{"formula": "hydroxylated monoclinic-phase ZrO₂ (-111), bridging OH site density 4.5 per nm²", "case": "reaction O-H* + O-ZrBr3* → (O)2ZrBr2* + HBr (later ligand exchange; following O-H* + ZrBr4 → O-ZrBr3* + HBr; the grafted Zr is bonded to two O and one OH of the surface), slab model with a 1.33 nm² lateral cell", "xc": "r2SCAN+rVV10", "remark": "not checked against measurements; may be largely strain; the initial surface has a lower form", "energy of reaction to the separated products [eV]": 1.97, "E_rxn, adsorbed final state, no desorption [eV]": 1.40}
{"formula": "surface reaction Pt(C₂H₅)F₅(ads) + H(ads) → PtF₅(ads) + C₂H₆(ads) on Pt(111)", "xc": "rev-vdW-DF2", "remark": "this method puts whole depositions too far uphill", "reaction energy with each species adsorbed separately [eV]": 0.35}
{"formula": "the reaction CH2NCH* → CH2* + HCN* on Al-terminated Ni2Al3(10-11)", "xc": "optB88-vdW//rev-vdW-DF2", "remark": "not checked against measurements", "reaction energy with each species adsorbed separately [eV]": -0.92}
{"formula": "elementary step SiH₃CH₃* → CH₃* + SiH₃* over the Si termination of TaSi₂(10-12) covered by an additional 11.8 Si atoms per nm²", "case": "slab area 1.53 × 10⁻¹⁴ cm² per cell", "xc": "optB88-vdW//rev-vdW-DF2", "remark": "not checked against measurements", "reaction energy with each species adsorbed separately [eV]": -1.08}
{"formula": "amorphous HfAl2O5", "case": "reaction Hf-O + HCl → Hf-Cl + H-O of one molecule with one Hf-O bond, at one 2.07 Å bond picked as typical, with the attacked Hf bonded to 7 O, and the leaving O to 1 Al and 2 Hf at angles of 109° and 114° to the bond", "xc": "r2SCAN+rVV10", "remark": "this method missed its lab check on reaction energies; a learned potential made the glass; other bonds change too; the search is unsure in glasses with a metal; the molecule falls apart with no barrier; the attacked bond doesn't fully break", "ΔE_rxn (vs. free molecule + empty glass, negative = favourable) [eV]": 1.75}
{"formula": "step Si₂H₆* + I* → SiH₃SiH₂* + HI* on Si-terminated Mo₃Si(110) at a pre-existing I coverage of 5.9 per nm²", "case": "slab area 1.35 × 10⁻¹⁴ cm² per cell", "xc": "rev-vdW-DF2", "remark": "not checked against measurements; it may split as it lands", "reaction energy with each species adsorbed separately [eV]": 0.12}
{"formula": "monoclinic HfO₂(-111) hydroxylated to 2.3 terminal OH/nm² and 2.3 bridging OH/nm²", "case": "reaction O-BCl2* + H2O → O-BCl(OH)* + HCl (co-reactant's ligand exchange; following O-H* + BCl3 → O-BCl2* + HCl; the grafted B is bonded to two O of the surface), simulation box cross-sectional area: 1.31 nm2", "xc": "RPBE//r2SCAN+rVV10", "remark": "not checked against measurements; other bonds change too; the reference surface relaxed to a lower form", "ΔE_rxn (separated reactants → separated products) [eV]": -0.09, "relative energy of the adsorbed product state before desorption (separated reactants = 0) [eV]": -0.04, "gaseous product desorption energy [eV]": -0.04}
{"formula": "SiH₂Cl₂* → SiH₂Cl* + Cl* on a CoSi(100) slab (Co/Si-terminated) with a preadsorbed EtCp coverage of 1.9 nm⁻²", "case": "slab area 1.56 × 10⁻¹⁴ cm² per cell", "xc": "RPBE//rev-vdW-DF2", "remark": "not checked against measurements; it may split as it lands", "reaction energy with each species adsorbed separately [eV]": -0.26}
{"formula": "surface reaction SiOC(CF₃)(CHC(CF₃)(O))(ads) → hfac(ads) + Si(ads) on Ir(100)", "case": "hfac: hexafluoroacetylacetonate", "xc": "r2SCAN+rVV10//rev-vdW-DF2", "remark": "not checked against measurements", "reaction energy with each species adsorbed separately [eV]": -0.63}
{"formula": "H/Ge(110) at a coverage of one H on every top-layer Ge atom", "case": "etch step (*Ge)(*GeH)GeCl2 → the surface without it + GeCl2(g) (GeCl2 leaving; once the site has reacted with 1 HCl), simulation box with 1.36 nm² in-plane area", "xc": "HSE06-D3(BJ)//r2SCAN+rVV10", "remark": "not checked against measurements", "E(adsorbed products) − E(reactants), before desorption [eV]": 0.46}
{"formula": "the reaction cyclo[C(CH2CH3)(SiI3)CHCHCHCH]* → (EtCp)* + SiI3* on Ni/Si-terminated NiSi(010) (axes b < a < c)", "xc": "r2SCAN+rVV10//rev-vdW-DF2", "remark": "not checked against measurements; an adsorbate has partly split", "reaction energy with each species adsorbed separately [eV]": -1.80}
{"formula": "surface reaction Mo(C₆H₆)₂(NH₃)(ads) → Mo(C₆H₆)₂(ads) + NH₃(ads) on Mo/N-terminated β-Mo₂N(001)", "xc": "r2SCAN+rVV10//rev-vdW-DF2", "remark": "this method puts whole depositions too far uphill; an adsorbate's ring lies on the surface, and has nearly left its metal; an adsorbed state has a lower form, perhaps behind a barrier; the program warned about an electronic state", "reaction energy with each species adsorbed separately [eV]": 2.44}